Simulation summary

SbNbCSn (P3m1), P = 0.5 GPa
functional: DFT-PBE
a-axis length: 3.282 Å
unit cell dimension c: 8.965 Å
density ρ: 6.859 g/cc
average nearest-neighbor distance ⟨d_NN⟩: 2.331 Å
mean bond length between the Sb site and its 3 nearest neighbours: 2.176 Å

Ga₂NAs (P3m1)
functional: DFT-PBE
a-axis length: 3.629 Å
unit cell dimension c: 6.099 Å
density ρ: 5.451 g/cc
average nearest-neighbor distance ⟨d_NN⟩: 2.118 Å
shortest bond length from As to its first coordination sphere: 2.371 Å
longest center-to-vertex distance in the As coordination polyhedron: 2.499 Å

Al₄B₃P₇ (Cm), biaxial ε_∥ = +1%, (001) plane
functional: DFT-PBE
a-axis length: 16.07 Å
b-axis length: 3.588 Å
unit cell dimension c: 8.840 Å
density ρ: 2.524 g/cc
average nearest-neighbor distance ⟨d_NN⟩: 2.122 Å
shortest bond length from Al to its first coordination sphere: 2.305 Å

ScIn₂GaN₄ (Cm), P = 5 GPa
functional: DFT-PBEsol
a-axis length: 12.39 Å
b-axis length: 3.392 Å
unit cell dimension c: 5.877 Å
density ρ: 6.088 g/cc
average nearest-neighbor distance ⟨d_NN⟩: 2.016 Å
shortest bond length from Sc to its first coordination sphere: 2.035 Å

Cs₄SbFeO₅ (Cm)
functional: PBE+U
a-axis length: 11.29 Å
b-axis length: 6.978 Å
unit cell dimension c: 8.345 Å
β (conventional cell): 100.1 degrees

YPt₂InP (P4/nmm)
functional: DFT-PBEsol
a-axis length: 4.374 Å
unit cell dimension c: 10.00 Å
density ρ: 10.85 g/cc
average nearest-neighbor distance ⟨d_NN⟩: 2.629 Å

TiVCo2Si2 (P21/m), +2% biaxial strain in the (001) plane
functional: DFT (LDA)
a-axis length: 6.041 Å
b-axis length: 3.654 Å
unit cell dimension c: 6.624 Å
density ρ: 6.197 g/cc
average nearest-neighbor distance ⟨d_NN⟩: 2.335 Å
shortest bond length from Co to its first coordination sphere: 2.232 Å

L12 AgAu₃ (Pm-3m)
functional: DFT-PBEsol
a-axis length: 4.070 Å
density ρ: 17.21 g/cc
average nearest-neighbor distance ⟨d_NN⟩: 2.878 Å
shortest bond length from Au to its first coordination sphere: 2.878 Å
longest center-to-vertex distance in the Au coordination polyhedron: 2.878 Å

ScZrPt₄ (F-43m)
functional: DFT-PBEsol
a-axis length: 7.426 Å
density ρ: 14.87 g/cc
average nearest-neighbor distance ⟨d_NN⟩: 2.774 Å

Hf₂TiSnS₈ (Cm), biaxial ε_∥ = -3%, (100) plane
functional: PBE+D3(BJ)
a-axis length: 13.14 Å
b-axis length: 3.455 Å
unit cell dimension c: 12.05 Å
density ρ: 5.354 g/cc
average nearest-neighbor distance ⟨d_NN⟩: 2.469 Å
shortest bond length from Ti to its first coordination sphere: 2.374 Å

BaSrScNbO₆ (P4/nmm)
functional: DFT-PBE
a-axis length: 5.816 Å
unit cell dimension c: 8.299 Å
density ρ: 5.428 g/cc
average nearest-neighbor distance ⟨d_NN⟩: 2.169 Å
shortest bond length from Ba to its first coordination sphere: 2.844 Å
longest center-to-vertex distance in the Ba coordination polyhedron: 3.001 Å

ZrWO₅ (Pm), biaxial ε_∥ = +2%, (001) plane
functional: DFT (r2SCAN)
a-axis length: 3.960 Å
b-axis length: 3.870 Å
unit cell dimension c: 6.524 Å
density ρ: 5.958 g/cc
average nearest-neighbor distance ⟨d_NN⟩: 1.903 Å
shortest bond length from W to its first coordination sphere: 1.794 Å

ordered NiGe₀.₅Si₀.₅ (P2₁)
functional: DFT-PBEsol
a-axis length: 4.586 Å
b-axis length: 4.525 Å
unit cell dimension c: 4.599 Å
density ρ: 7.592 g/cc
average nearest-neighbor distance ⟨d_NN⟩: 2.362 Å
β (conventional cell): 91.32 degrees

NiAg₃In₈ (C2)
functional: DFT-PBEsol
a-axis length: 8.724 Å
b-axis length: 6.743 Å
unit cell dimension c: 8.671 Å
density ρ: 8.669 g/cc
average nearest-neighbor distance ⟨d_NN⟩: 2.781 Å
β (conventional cell): 102.3 degrees

BaSrHf₂O₆ (P4/mmm), biaxial ε_∥ = +0.8%, (110) plane
functional: DFT-PBEsol
a-axis length: 5.834 Å
unit cell dimension c: 4.157 Å
density ρ: 7.957 g/cc
average nearest-neighbor distance ⟨d_NN⟩: 2.213 Å
shortest bond length from O to its first coordination sphere: 2.054 Å
longest center-to-vertex distance in the O coordination polyhedron: 2.092 Å

Cd₂HgS₂Se (P3m1)
functional: DFT-PBE
a-axis length: 4.268 Å
unit cell dimension c: 10.45 Å
density ρ: 5.727 g/cc
average nearest-neighbor distance ⟨d_NN⟩: 2.590 Å